First-principles data

Compound; System; Functional; Remark; Result
amorphous mixed oxide of indium, gallium and zinc in the atomic proportions 1:2:1; "O atom (neighbours Ga at 1.82 Å (which has 4 O), Zn at 1.89 Å (4 O), In at 2.04 Å (3 O); 3.11 Å from the defect) at an O vacancy (charge +1; the missing O was bonded to 1 In, 1 Ga and 1 Zn; nearest metals In at 1.9 Å, Zn at 2.0 Å, Ga at 2.6 Å, Ga at 3.7 Å and Ga at 3.9 Å)"; DFT (r2SCAN); "a learned potential made the glass; this form is never the stable one in HSE06"; "net s spin on the atom (in its PAW sphere) 0.005 electrons; net p spin on the atom (in its PAW sphere) 0.055 electrons"
amorphous InGaZnO4 (cooled at 270 K/ps); "In atom (neighbours O at 2.02, 2.07, 2.09, 2.25, 2.31 and 2.52 Å; nearest metal Ga at 3.00 Å; 4.8 Å from the defect) at an O vacancy holding one H (charge 0; as H on metal; the missing O was bonded to 1 In, 1 Ga and 2 Zn; nearest metals Ga at 1.9 Å, Zn at 2.4 Å, Zn at 2.5 Å, In at 2.9 Å and Ga at 3.4 Å)"; HSE06 on r2SCAN geometries; "a learned potential made the glass; this form is never the stable one in HSE06"; "net s spin on the atom (in its PAW sphere) -0.001 electrons; net p spin on the atom (in its PAW sphere) -0.001 electrons; net d spin on the atom (in its PAW sphere) 0.000 electrons"
amorphous In-Ga-Zn oxide (In:Ga:Zn = 3:1:1); "O atom (neighbours Zn at 1.95 Å (which has 4 O), Zn at 1.98 Å (3 O), Zn at 2.03 Å (4 O), Zn at 2.11 Å (4 O); 2.7 Å from the defect) at an O vacancy holding two H (charge +1; as two H on metals; the missing O was bonded to 1 In and 3 Zn; nearest metals Zn at 2.0 Å, Zn at 2.1 Å, In at 2.2 Å, Zn at 2.8 Å and Zn at 3.3 Å)"; LAK on r2SCAN geometries; "a learned potential made the glass; the structure isn't a minimum in HSE06; this form is never the stable one in HSE06"; "net s spin on the atom (in its PAW sphere) 0.002 electrons; net p spin on the atom (in its PAW sphere) 0.084 electrons"
amorphous In-Ga-Zn oxide (In:Ga:Zn = 1:3:6); "Ga atom (neighbours O at 1.83, 1.90 and 1.90 Å; nearest metal Zn at 2.93 Å; 1.81 Å from the defect) with the most spin in its sphere at an O vacancy (charge +1; the missing O was bonded to 2 Ga and 1 Zn; nearest metals Ga at 1.8 Å, Zn at 2.2 Å, Ga at 2.3 Å, Zn at 3.1 Å and Ga at 3.1 Å)"; LAK on r2SCAN geometries; "a learned potential made the glass; it may ionize in a larger cell; this form is never the stable one in HSE06"; "net s spin on the atom (in its PAW sphere) 0.139 electrons; net p spin on the atom (in its PAW sphere) 0.103 electrons; net d spin on the atom (in its PAW sphere) 0.000 electrons"
amorphous mixed oxide of indium, gallium and zinc in the atomic proportions 2:1:1; "O atom (neighbours In at 2.05 Å (which has 5 O), In at 2.06 Å (5 O), In at 2.17 Å (6 O); 2.97 Å from the defect) at an O vacancy (charge +1; the missing O was bonded to 3 In and 1 Ga; nearest metals In at 1.9 Å, Ga at 2.2 Å, In at 2.7 Å, In at 3.4 Å and In at 3.6 Å)"; LAK on r2SCAN geometries; "a learned potential made the glass; this form is never the stable one in HSE06"; "net s spin on the atom (in its PAW sphere) 0.007 electrons; net p spin on the atom (in its PAW sphere) 0.060 electrons"
amorphous mixed oxide of indium, gallium and zinc in the atomic proportions 3:1:2; "Zn atom (neighbours O at 1.92, 1.95, 2.07 and 2.12 Å; H at 1.79 Å; nearest metal In at 3.12 Å; 1.79 Å from the defect) at interstitial H (charge 0; as H on metal; nearest metals Zn at 1.7 Å, Zn at 1.8 Å, Zn at 3.0 Å, In at 3.6 Å and In at 3.7 Å)"; DFT (r2SCAN); "a learned potential made the glass; the structure isn't a minimum in HSE06; this form is never the stable one in HSE06"; "net s spin on the atom (in its PAW sphere) -0.015 electrons; net p spin on the atom (in its PAW sphere) -0.008 electrons; net d spin on the atom (in its PAW sphere) 0.107 electrons"
amorphous In-Ga-Zn oxide (In:Ga:Zn = 5:1:6); "In atom (neighbours O at 2.05, 2.11, 2.13 and 2.19 Å; nearest metal Zn at 2.73 Å; 2.05 Å from the defect) at an O vacancy (charge +1; the missing O was bonded to 2 In and 2 Zn; nearest metals Zn at 2.0 Å, In at 2.0 Å, In at 2.1 Å, Zn at 2.2 Å and Zn at 3.1 Å)"; DFT (r2SCAN); "a learned potential made the glass; it may ionize in a larger cell; this form is never the stable one in HSE06"; "net s spin on the atom (in its PAW sphere) 0.042 electrons; net p spin on the atom (in its PAW sphere) 0.036 electrons; net d spin on the atom (in its PAW sphere) 0.012 electrons"
amorphous Ga-Zn-O with Ga:Zn = 1:5; "Zn atom (neighbours O at 1.97, 1.97 and 2.27 Å; nearest metal Zn at 2.62 Å; 1.92 Å from the defect) with the most spin in its sphere at an O vacancy holding one H (charge 0; as H on metal; the missing O was bonded to 4 Zn; nearest metals Zn at 1.9 Å, Zn at 1.9 Å, Zn at 1.9 Å, Zn at 2.7 Å and Zn at 2.9 Å)"; DFT (r2SCAN); "a learned potential made the glass; it may ionize in a larger cell; this form is never the stable one in HSE06"; "net s spin on the atom (in its PAW sphere) 0.081 electrons; net p spin on the atom (in its PAW sphere) 0.055 electrons; net d spin on the atom (in its PAW sphere) 0.008 electrons"
amorphous mixed oxide of indium, gallium and zinc in the atomic proportions 2:1:2; "In atom (neighbours O at 2.07, 2.09, 2.14, 2.25 and 2.29 Å; nearest metal Ga at 3.02 Å; 5.42 Å from the defect) at an O vacancy (charge +1; the missing O was bonded to 2 In, 1 Ga and 1 Zn; nearest metals Ga at 1.8 Å, Zn at 1.9 Å, In at 2.7 Å, In at 2.7 Å and Zn at 3.3 Å)"; LAK on r2SCAN geometries; "a learned potential made the glass; this form is never the stable one in HSE06"; "net s spin on the atom (in its PAW sphere) 0.001 electrons; net p spin on the atom (in its PAW sphere) 0.000 electrons; net d spin on the atom (in its PAW sphere) 0.000 electrons"
amorphous Ga-Zn-O with Ga:Zn = 1:2; "Ga atom (neighbours O at 1.88, 1.89, 1.94 and 2.30 Å; H at 1.66 Å; nearest metal Zn at 2.96 Å; 1.66 Å from the defect) at an O vacancy holding one H (charge 0; as H on metal; the missing O was bonded to 2 Ga and 1 Zn; nearest metals Zn at 1.9 Å, Ga at 2.0 Å, Ga at 2.0 Å, Zn at 2.5 Å and Ga at 3.3 Å)"; LAK on r2SCAN geometries; "a learned potential made the glass; it may ionize in a larger cell; this form is never the stable one in HSE06"; "net s spin on the atom (in its PAW sphere) 0.021 electrons; net p spin on the atom (in its PAW sphere) 0.019 electrons; net d spin on the atom (in its PAW sphere) 0.001 electrons"
amorphous In-Zn-O with In:Zn = 1:2; "O atom (neighbours Zn at 2.08 Å (which has 5 O), Zn at 2.09 Å (4 O), In at 2.12 Å (5 O), In at 2.12 Å (6 O); 2.42 Å from the defect) at interstitial H (charge 0; as H on metal; nearest metals Zn at 1.8 Å, Zn at 1.8 Å, Zn at 1.9 Å, Zn at 2.8 Å and In at 3.2 Å)"; LAK on r2SCAN geometries; "a learned potential made the glass; this form is never the stable one in HSE06"; "net s spin on the atom (in its PAW sphere) 0.004 electrons; net p spin on the atom (in its PAW sphere) 0.075 electrons"
amorphous Ga2O3; "H atom (neighbours Ga at 1.54 Å (which has 3 O), Ga at 1.93 Å (4 O); nearest O at 2.38 and 2.50 Å) at an O vacancy holding one H (charge 0; as H on metal; the missing O was bonded to 3 Ga; nearest metals Ga at 1.4 Å, Ga at 1.8 Å, Ga at 2.6 Å, Ga at 3.4 Å and Ga at 3.5 Å)"; HSE06 on r2SCAN geometries; "a learned potential made the glass; this form is never the stable one in HSE06"; net s spin on the atom (in its PAW sphere) 0.001 electrons
amorphous In-Zn-O with In:Zn = 2:1; "In atom (neighbours O at 2.08, 2.09 and 2.10 Å; nearest metal Zn at 3.19 Å; 1.75 Å from the defect) with the most spin in its sphere at an O vacancy (charge +1; the missing O was bonded to 4 In; nearest metals In at 1.7 Å, In at 2.4 Å, In at 2.5 Å, In at 2.8 Å and Zn at 3.6 Å)"; DFT (r2SCAN); "a learned potential made the glass; it may ionize in a larger cell; this form is never the stable one in HSE06"; "net s spin on the atom (in its PAW sphere) 0.115 electrons; net p spin on the atom (in its PAW sphere) 0.081 electrons; net d spin on the atom (in its PAW sphere) 0.001 electrons"
amorphous mixed oxide of indium, gallium and zinc in the atomic proportions 1:1:4; "O atom (neighbours Ga at 1.93 Å (which has 3 O), Ga at 1.93 Å (4 O), Zn at 2.00 Å (5 O), Zn at 2.12 Å (4 O); 2.09 Å from the defect) at an O vacancy (charge +1; the missing O was bonded to 2 Ga and 1 Zn; nearest metals Ga at 1.6 Å, Zn at 1.8 Å, Ga at 2.0 Å, Ga at 3.3 Å and Ga at 3.4 Å)"; DFT (r2SCAN); "a learned potential made the glass; it may ionize in a larger cell; this form is never the stable one in HSE06"; "net s spin on the atom (in its PAW sphere) 0.007 electrons; net p spin on the atom (in its PAW sphere) 0.030 electrons"
In₂O₃ in the amorphous phase; "In atom (neighbours O at 2.04, 2.09 and 2.19 Å; nearest metal In at 3.19 Å; 2.46 Å from the defect) with the most spin in its sphere at an O vacancy holding one H (charge 0; as H on metal; the missing O was bonded to 3 In; nearest metals In at 2.1 Å, In at 2.5 Å, In at 2.5 Å, In at 3.3 Å and In at 3.6 Å)"; LAK on r2SCAN geometries; "a learned potential made the glass; it may ionize in a larger cell; this form is never the stable one in HSE06"; "net s spin on the atom (in its PAW sphere) 0.175 electrons; net p spin on the atom (in its PAW sphere) 0.111 electrons; net d spin on the atom (in its PAW sphere) -0.009 electrons"
amorphous mixed oxide of indium, gallium and zinc in the atomic proportions 2:3:1; "Ga atom (neighbours O at 1.80, 1.87 and 2.09 Å; nearest metal Zn at 3.10 Å; 1.73 Å from the defect) with the most spin in its sphere at an O vacancy (charge +1; the missing O was bonded to 1 In and 2 Ga; nearest metals Ga at 1.7 Å, In at 2.1 Å, Ga at 2.3 Å, Ga at 3.2 Å and Ga at 3.7 Å)"; LAK on r2SCAN geometries; "a learned potential made the glass; this form is never the stable one in HSE06"; "net s spin on the atom (in its PAW sphere) 0.135 electrons; net p spin on the atom (in its PAW sphere) 0.109 electrons; net d spin on the atom (in its PAW sphere) 0.000 electrons"
amorphous Ga-Zn-O with Ga:Zn = 2:1; "O atom (neighbours Ga at 1.88 Å (which has 4 O), Ga at 1.91 Å (3 O), Ga at 1.94 Å (5 O); 2.55 Å from the defect) at an O vacancy (charge +1; the missing O was bonded to 2 Ga and 1 Zn; nearest metals Ga at 1.5 Å, Zn at 2.3 Å, Ga at 2.4 Å, Ga at 3.0 Å and Ga at 3.1 Å)"; DFT (r2SCAN); "a learned potential made the glass; this form is never the stable one in HSE06"; "net s spin on the atom (in its PAW sphere) 0.010 electrons; net p spin on the atom (in its PAW sphere) 0.061 electrons"
amorphous Ga-Zn oxide (Ga:Zn = 5:1); "Ga atom (neighbours O at 1.80, 1.83 and 1.84 Å; nearest metal Ga at 2.59 Å; 1.89 Å from the defect) at an O vacancy holding one H (charge 0; as H on metal; the missing O was bonded to 3 Ga; nearest metals Ga at 1.9 Å, Ga at 1.9 Å, Ga at 2.0 Å, Ga at 3.6 Å and Zn at 3.7 Å)"; HSE06 on r2SCAN geometries; "a learned potential made the glass; this form is never the stable one in HSE06"; "net s spin on the atom (in its PAW sphere) 0.062 electrons; net p spin on the atom (in its PAW sphere) 0.079 electrons; net d spin on the atom (in its PAW sphere) 0.017 electrons"
amorphous In-Ga-O with In:Ga = 1:5; "H atom (neighbours Ga at 1.64 Å (which has 4 O), Ga at 1.83 Å (4 O); nearest O at 2.41 and 2.60 Å) at an O vacancy holding one H (charge 0; as H on metal; the missing O was bonded to 3 Ga; nearest metals Ga at 1.7 Å, Ga at 1.9 Å, Ga at 2.2 Å, In at 3.1 Å and Ga at 3.4 Å)"; HSE06 on r2SCAN geometries; "a learned potential made the glass; this form is never the stable one in HSE06"; net s spin on the atom (in its PAW sphere) 0.003 electrons
amorphous In-Zn-O with In:Zn = 5:1; "In atom (neighbours O at 2.09, 2.11, 2.13, 2.13 and 2.16 Å; nearest metal In at 3.28 Å; 4.83 Å from the defect) at an O vacancy (charge +1; the missing O was bonded to 1 In and 2 Zn; nearest metals In at 1.7 Å, Zn at 2.1 Å, Zn at 2.7 Å, In at 3.6 Å and In at 3.6 Å)"; DFT (r2SCAN); "a learned potential made the glass; this form is never the stable one in HSE06"; "net s spin on the atom (in its PAW sphere) 0.004 electrons; net p spin on the atom (in its PAW sphere) 0.003 electrons; net d spin on the atom (in its PAW sphere) 0.002 electrons"
amorphous mixed oxide of indium, gallium and zinc in the atomic proportions 1:3:2; "Ga atom (neighbours O at 1.82, 1.85 and 1.86 Å; nearest metal Zn at 2.97 Å; 2.07 Å from the defect) with the most spin in its sphere at an O vacancy holding two H (charge +1; as one H on metal and a hydroxyl; the missing O was bonded to 2 Ga and 2 Zn; nearest metals Zn at 1.7 Å, Ga at 1.9 Å, Ga at 2.3 Å, Zn at 2.5 Å and Ga at 3.4 Å)"; DFT (r2SCAN); "a learned potential made the glass; it may ionize in a larger cell; this form is never the stable one in HSE06"; "net s spin on the atom (in its PAW sphere) 0.064 electrons; net p spin on the atom (in its PAW sphere) 0.076 electrons; net d spin on the atom (in its PAW sphere) 0.016 electrons"
amorphous Ga-Zn-O with Ga:Zn = 1:1; "O atom (neighbours Ga at 1.87 Å (which has 4 O), Ga at 1.96 Å (3 O), Zn at 2.05 Å (4 O), Zn at 2.08 Å (4 O); 2.88 Å from the defect) at an O vacancy (charge +1; the missing O was bonded to 1 Ga and 2 Zn; nearest metals Ga at 1.7 Å, Zn at 2.0 Å, Zn at 2.1 Å, Zn at 2.9 Å and Zn at 3.8 Å)"; DFT (r2SCAN); "a learned potential made the glass; this form is never the stable one in HSE06"; "net s spin on the atom (in its PAW sphere) 0.004 electrons; net p spin on the atom (in its PAW sphere) 0.039 electrons"
amorphous In-Zn-O with In:Zn = 1:5; "O atom (neighbours Zn at 1.99 Å (which has 3 O), Zn at 2.03 Å (4 O), Zn at 2.06 Å (4 O), In at 2.24 Å (6 O); 2.49 Å from the defect) with the most spin in its sphere at interstitial H (charge 0; as H on metal; nearest metals Zn at 1.7 Å, Zn at 1.7 Å, In at 2.8 Å, Zn at 3.0 Å and In at 3.0 Å)"; DFT (r2SCAN); "a learned potential made the glass; the structure isn't a minimum in HSE06; this form is never the stable one in HSE06"; "net s spin on the atom (in its PAW sphere) 0.003 electrons; net p spin on the atom (in its PAW sphere) 0.168 electrons"
amorphous In-Ga oxide (In:Ga = 1:1); "In atom (neighbours O at 2.07, 2.10, 2.12, 2.22, 2.33 and 2.40 Å; nearest metal Ga at 2.98 Å; 5.49 Å from the defect) at an O vacancy (charge +1; the missing O was bonded to 2 In and 1 Ga; nearest metals In at 2.0 Å, In at 3.0 Å, Ga at 3.1 Å, Ga at 3.2 Å and Ga at 3.3 Å)"; HSE06 on r2SCAN geometries; "a learned potential made the glass; this form is never the stable one in HSE06"; "net s spin on the atom (in its PAW sphere) 0.002 electrons; net p spin on the atom (in its PAW sphere) 0.001 electrons; net d spin on the atom (in its PAW sphere) 0.001 electrons"
amorphous mixed oxide of indium, gallium and zinc in the atomic proportions 1:1:2; "O atom (neighbours Zn at 1.95 Å (which has 3 O), Zn at 1.98 Å (3 O), In at 2.18 Å (6 O), In at 2.23 Å (5 O); 2.84 Å from the defect) at an O vacancy (charge +1; the missing O was bonded to 1 In, 1 Ga and 2 Zn; nearest metals Zn at 1.9 Å, Zn at 1.9 Å, In at 2.2 Å, Ga at 2.9 Å and Ga at 3.6 Å)"; DFT (r2SCAN); "a learned potential made the glass; it may ionize in a larger cell; this form is never the stable one in HSE06"; "net s spin on the atom (in its PAW sphere) 0.007 electrons; net p spin on the atom (in its PAW sphere) 0.049 electrons"
amorphous mixed oxide of indium, gallium and zinc in the atomic proportions 2:1:3; "O atom (neighbours Zn at 1.91 Å (which has 4 O), Zn at 1.97 Å (4 O), Zn at 2.01 Å (4 O), Ga at 2.15 Å (5 O); 2.49 Å from the defect) at interstitial H (charge 0; as H on metal; nearest metals Zn at 1.7 Å, In at 2.0 Å, Zn at 2.8 Å, Zn at 2.9 Å and Zn at 3.0 Å)"; LAK on r2SCAN geometries; "a learned potential made the glass; the structure isn't a minimum in HSE06; this form is never the stable one in HSE06"; "net s spin on the atom (in its PAW sphere) 0.003 electrons; net p spin on the atom (in its PAW sphere) 0.087 electrons"
amorphous In-Ga-O with In:Ga = 3:1; "In atom (neighbours O at 2.11, 2.13, 2.24, 2.43, 2.63 and 2.63 Å; nearest metal Ga at 2.96 Å; 1.92 Å from the defect) with the most spin in its sphere at an O vacancy (charge +1; the missing O was bonded to 3 In and 1 Ga; nearest metals Ga at 1.7 Å, In at 1.9 Å, In at 2.4 Å, In at 3.2 Å and Ga at 3.4 Å)"; LAK on r2SCAN geometries; "a learned potential made the glass; it may ionize in a larger cell; this form is never the stable one in HSE06"; "net s spin on the atom (in its PAW sphere) 0.097 electrons; net p spin on the atom (in its PAW sphere) 0.065 electrons; net d spin on the atom (in its PAW sphere) 0.003 electrons"
amorphous In-Ga-Zn oxide (In:Ga:Zn = 1:4:1); "In atom (neighbours O at 2.11, 2.20, 2.20, 2.23, 2.24 and 2.33 Å; nearest metal Ga at 3.26 Å; 4.68 Å from the defect) at an O vacancy (charge +1; the missing O was bonded to 1 In, 2 Ga and 1 Zn; nearest metals In at 2.1 Å, Ga at 2.4 Å, Zn at 2.6 Å, Ga at 2.8 Å and Zn at 3.2 Å)"; LAK on r2SCAN geometries; "a learned potential made the glass; this form is never the stable one in HSE06"; "net s spin on the atom (in its PAW sphere) 0.003 electrons; net p spin on the atom (in its PAW sphere) -0.001 electrons; net d spin on the atom (in its PAW sphere) 0.000 electrons"
amorphous In-Zn oxide (In:Zn = 1:1); "O atom (neighbours Zn at 1.98 Å (which has 4 O), In at 2.10 Å (6 O), In at 2.13 Å (6 O), In at 2.51 Å (6 O); H at 2.16 Å; 2.16 Å from the defect) at interstitial H (charge 0; as H on metal; nearest metals Zn at 1.7 Å, In at 2.2 Å, Zn at 2.3 Å, In at 2.6 Å and Zn at 2.9 Å)"; HSE06 on r2SCAN geometries; "a learned potential made the glass; the structure isn't a minimum in HSE06; this form is never the stable one in HSE06"; "net s spin on the atom (in its PAW sphere) 0.004 electrons; net p spin on the atom (in its PAW sphere) 0.130 electrons"